Calculated properties

We ran MACE-MPA-0 (machine-learned potential) on BeCdSn2Sb2As2 (space group No. 42) and found that its modulus of rigidity (Hill average) is 17.81 GPa, its VRH-averaged elastic modulus E is 47.78 GPa, its highest Gamma-point phonon wavenumber of the calculated cell is 482.9 cm⁻¹, its ΔE_mix vs. I-42m BeCdSn2As4 and I-42m BeCdSn2Sb4 is 16.63 meV per atom, its isotropic Poisson ratio (VRH) is 0.342 and its polycrystalline longitudinal sound velocity is 3.683 km/s.

When Hf2CSb (space group No. 194) is calculated with MACE-MPA-0 (machine-learned potential), the modulus of rigidity (Hill average) is 85.31 GPa, the VRH-averaged elastic modulus E is 220.1 GPa, the elastic stiffness coefficient c11 is 276.1 GPa, the elastic stiffness coefficient c12 is 124.5 GPa, the elastic stiffness coefficient c13 is 126.6 GPa and the elastic stiffness coefficient c33 is 263.1 GPa.

We ran Stillinger-Weber (force field) on Cd5SeTe4 (space group No. 160) and found that its modulus of rigidity (Hill average) is 21.53 GPa, its VRH-averaged elastic modulus E is 55.63 GPa, its elastic stiffness coefficient c11 is 75.51 GPa, its elastic stiffness coefficient c12 is 30.56 GPa, its elastic stiffness coefficient c13 is 27.70 GPa and its elastic stiffness coefficient c33 is 78.58 GPa.

When LuAuSi (space group No. 194) is calculated with DFT (PBEsol), the modulus of rigidity (Hill average) is 54.08 GPa, the VRH-averaged elastic modulus E is 139.9 GPa, the elastic stiffness coefficient c11 is 237.9 GPa, the elastic stiffness coefficient c12 is 110.1 GPa, the elastic stiffness coefficient c13 is 74.54 GPa and the elastic stiffness coefficient c33 is 113.0 GPa.

We ran DFT (PBEsol) on CaLaZn2As2 (space group No. 164) and found that its modulus of rigidity (Hill average) is 40.89 GPa, its VRH-averaged elastic modulus E is 100.1 GPa, its elastic stiffness coefficient c11 is 133.6 GPa, its elastic stiffness coefficient c12 is 35.12 GPa, its elastic stiffness coefficient c13 is 37.92 GPa and its elastic stiffness coefficient c33 is 74.82 GPa.

When CsKCd2As2 (space group No. 99) is calculated with DFT (PBEsol), the modulus of rigidity (Hill average) is 13.38 GPa, the VRH-averaged elastic modulus E is 33.41 GPa, the elastic stiffness coefficient c11 is 61.52 GPa, the elastic stiffness coefficient c12 is 9.97 GPa and the elastic stiffness coefficient c13 is 12.25 GPa.

We ran PET-OMat-S (machine-learned potential) on BeZn4Se3Te2 (space group No. 44) and found that its modulus of rigidity (Hill average) is 27.76 GPa, its VRH-averaged elastic modulus E is 70.81 GPa, its isotropic Poisson ratio (VRH) is 0.276, its polycrystalline longitudinal sound velocity is 4.168 km/s, its shear sound speed (polycrystalline) is 2.320 km/s and its Debye temperature from elastic constants is 264.6 K.

When TaTiMo2 (space group No. 12) is calculated with SevenNet-0 (machine-learned potential), the modulus of rigidity (Hill average) is 33.75 GPa, the VRH-averaged elastic modulus E is 95.89 GPa, the isotropic Poisson ratio (VRH) is 0.421, the polycrystalline longitudinal sound velocity is 4.831 km/s, the shear sound speed (polycrystalline) is 1.788 km/s and the Debye temperature from elastic constants is 237.2 K.

We ran PET-OMAD-S (machine-learned potential) on V3W5 (space group No. 229) and found that its modulus of rigidity (Hill average) is 86.05 GPa, its VRH-averaged elastic modulus E is 231.7 GPa, its elastic stiffness coefficient c11 is 376.6 GPa, its elastic stiffness coefficient c12 is 189.0 GPa, its elastic stiffness coefficient c44 is 81.25 GPa and its isotropic Poisson ratio (VRH) is 0.346.

When Hg4Se3Te (space group No. 38) is calculated with DFT (LDA), the modulus of rigidity (Hill average) is 14.14 GPa, the VRH-averaged elastic modulus E is 39.00 GPa, the highest Gamma-point phonon wavenumber of the calculated cell is 176.8 cm⁻¹, the isotropic Poisson ratio (VRH) is 0.379, the polycrystalline longitudinal sound velocity is 2.976 km/s and the shear sound speed (polycrystalline) is 1.314 km/s.

We ran MACE-MPA-0 (machine-learned potential) on Sc2Ge2S7 (space group No. 12) and found that its modulus of rigidity (Hill average) is 21.87 GPa, its VRH-averaged elastic modulus E is 57.88 GPa, its isotropic Poisson ratio (VRH) is 0.323, its polycrystalline longitudinal sound velocity is 5.379 km/s, its shear sound speed (polycrystalline) is 2.749 km/s and its Debye temperature from elastic constants is 318.0 K.

We ran DFT (PBEsol) on AgHg2InSe4 (space group No. 121) and found that its modulus of rigidity (Hill average) is 14.42 GPa, its VRH-averaged elastic modulus E is 39.65 GPa, its elastic stiffness coefficient c11 is 63.64 GPa, its elastic stiffness coefficient c12 is 47.68 GPa, its elastic stiffness coefficient c13 is 47.44 GPa and its elastic stiffness coefficient c33 is 62.88 GPa.